Computed values

[vdW-DF2] K2Se4SnZr (space group P2/m, #10), neutral selenium monovacancy (next to 3 K, 1 Sn and 2 Zr), 32-atom supercell, elemental reference states (remark: doubtful: it includes the strain energy of another functional's geometry): formation energy = 3.16 eV
[SevenNet-0 (machine-learned potential)] La3YO6 (space group P-6m2), neutral O vacancy, 30-atom cell, from the pure elements: formation energy = 5.21 eV
[PET-OMat-S (machine-learned potential)] ordered PbS0.5Se0.5 (space group P4/mmm, #123), neutral sulfur monovacancy, 32-atom supercell, elemental reference states: formation energy = 2.12 eV
[r2SCAN] ReS4Zr, neutral sulfur monovacancy (site 2 of 3) in a sheet, 36-atom supercell, elemental reference states: formation energy = 2.84 eV
[r²SCAN+D3(BJ)-ATM+SOC] AsGa2In5Sb6 (space group P1, #1), neutral antimony monovacancy (site 1 of 6), 28-atom supercell, elemental reference states (remark: doubtful: it includes the strain energy of another functional's geometry): formation energy = 3.00 eV
[optPBE-vdW] N2SiSnTi4 (space group P-6m2, #187), neutral antisite silicon on the tin sublattice, 32-atom supercell, elemental reference states (remark: doubtful: it includes the strain energy of another functional's geometry): formation energy = -0.53 eV
[vdW-DF2] Cd3O8Sn2Zn (space group Imm2, #44), neutral antisite cadmium on the tin sublattice, 28-atom supercell, elemental reference states (remark: doubtful: it includes the strain energy of another functional's geometry): formation energy = 3.96 eV
[r2SCAN] CsNa2H3 (space group Immm), neutral Cs vacancy, 30-atom cell, from the pure elements: formation energy = 3.21 eV
[r²SCAN+D3(BJ)] In4Al4PAs7 (space group R3m), neutral In vacancy (site 4 of 4), 48-atom cell, from the pure elements (remark: doubtful: it includes the strain energy of another functional's geometry): formation energy = 3.67 eV
[BEEF-vdW] Cu4Sc3Si2 (space group P-62m, #189), neutral silicon monovacancy, 27-atom supercell, elemental reference states (remark: doubtful: it includes the strain energy of another functional's geometry): formation energy = 2.23 eV
[PBEsol] ordered ZnSe0.6Te0.4 (space group R3m, #160), neutral antisite selenium on the tellurium sublattice (site 1 of 2), 40-atom supercell, elemental reference states: formation energy = -0.60 eV
[LDA] Al5Cu (space group P-3m1, #164), neutral oxygen at an interstitial site, 24-atom supercell, Cu-rich conditions (remark: doubtful: it includes the strain energy of another functional's geometry): formation energy = -4.32 eV
[GAM] Mo2STe3 (space group P-6m2), neutral S interstitial, 48-atom cell, from the pure elements (remark: doubtful: it includes the strain energy of another functional's geometry): formation energy = 2.29 eV
[r²SCAN+SOC] Ga6AlSb7 (space group P1), neutral Ga vacancy (site 3 of 6), 28-atom cell, from the pure elements (remark: doubtful: it includes the strain energy of another functional's geometry): formation energy = 2.45 eV
[BEEF-vdW] ordered Mg0.5Cd0.5S (space group P3m1, #156), neutral magnesium monovacancy (site 1 of 3), 48-atom supercell, elemental reference states (remark: doubtful: it includes the strain energy of another functional's geometry): formation energy = 5.82 eV
[PET-OMat-S (machine-learned potential)] Cu2NbSi4Zr (space group P4mm, #99), neutral antisite silicon on the copper sublattice, 32-atom supercell, elemental reference states: formation energy = 0.69 eV
[HSE06] GaInN2Sc4 (space group P-6m2, #187), neutral indium monovacancy, 32-atom supercell, elemental reference states (remark: doubtful: it includes the strain energy of another functional's geometry): formation energy = 2.30 eV
[HSE06] AgCa2Zn5 (space group P21/m, #11), neutral native silver interstitial, 32-atom supercell, elemental reference states (remark: doubtful: it includes the strain energy of another functional's geometry): formation energy = 0.55 eV
[PBEsol] AlCNb (space group P4/nmm, #129), neutral niobium monovacancy, 48-atom supercell, elemental reference states (remark: doubtful): formation energy = 3.88 eV
[PET-OMat-S (machine-learned potential)] BaIrP (space group P213, #198), neutral iridium monovacancy, 48-atom supercell, elemental reference states: formation energy = 0.82 eV
[BEEF-vdW] Ga2LaRh3 (space group P6/mmm, #191), neutral carbon at an interstitial site, 36-atom supercell, elemental reference states (remark: doubtful: it includes the strain energy of another functional's geometry): formation energy = 1.95 eV
[r2SCAN] PtScZn (space group Cmcm, #63), neutral native platinum interstitial, 36-atom supercell, elemental reference states: formation energy = 0.74 eV
[LAK] IO6PbSc (space group P312, #149), neutral hydrogen at an interstitial site, 27-atom supercell, elemental reference states (remark: doubtful: it includes the strain energy of another functional's geometry): formation energy = -0.10 eV
[PET-OMat-S (machine-learned potential)] Fe2IrTi (space group F-43m, #216), neutral iron monovacancy (next to 4 Fe and 4 Ti), 32-atom supercell, elemental reference states: formation energy = 1.34 eV
[rVV10] Bi2CaCu2O4Se2 (space group I4/mmm, #139), neutral selenium monovacancy, 33-atom supercell, elemental reference states: formation energy = 1.41 eV
[r²SCAN+SOC] SrAg2InGa (space group Imm2), neutral Ga interstitial, 25-atom cell, from the pure elements (remark: doubtful: it includes the strain energy of another functional's geometry): formation energy = 0.80 eV
[r2SCAN] ordered Si0.5Ge0.125Sn0.375 (space group Amm2, #38), neutral germanium monovacancy, 32-atom supercell, elemental reference states (remark: doubtful: it includes the strain energy of another functional's geometry): formation energy = 1.74 eV
[r2SCAN] CdMg3Se6Zn2 (space group Cm, #8), neutral fluorine at an interstitial site, 36-atom supercell, elemental reference states: formation energy = -2.60 eV
[PET-MAD-S 1.6 (machine-learned potential)] Ag3In7Sn2 (space group P3m1, #156), neutral hydrogen at an interstitial site, 36-atom supercell, elemental reference states: formation energy = 0.80 eV
[PET-OMat-S (machine-learned potential)] AlCoPt2 (space group P4/mmm, #123), neutral antisite aluminum on the platinum sublattice, 32-atom supercell, elemental reference states: formation energy = -0.49 eV
[r2SCAN] BiCa2MgSb (space group Cmc21, #36), neutral magnesium monovacancy, 30-atom supercell, elemental reference states: formation energy = 2.19 eV
[HSE06] InSbTe2 (space group P4/mmm, #123), neutral antimony monovacancy, 32-atom supercell, elemental reference states (remark: doubtful: it includes the strain energy of another functional's geometry): formation energy = -0.43 eV